Calculated properties

[hybrid DFT (HSE06)] Na₂Ni₃O₆ (sodium nickel oxide) in C2/m, No. 12: net moment = 0.00 μB/atom
[hybrid DFT (HSE06)] NaAlSe₂ (sodium aluminum selenide) in I4/mcm, No. 140: theoretical band gap = 3.30 eV